Computed values

Pd$_{4}$Au$_{5}$ [C2/m]; vdW-DF; energy of formation: -0.07 eV/atom